With PBEsol, we obtain for ZrMo4 (I4/m) (on the lattice of Ta4Zr) a mean density of states in a window of roughly ±0.2 eV centred on EF of 0.647 states/eV per atom.

Calculations on AuNi2Hf2 (P4/mbm) (-3% biaxial strain in the (100) plane, other dimensions held) with r2SCAN yield an avg. NN distance rNN of 2.513 Å, a smallest first-neighbour distance of gold of 2.676 Å and a longest Au bond length in the first coordination shell of 3.169 Å.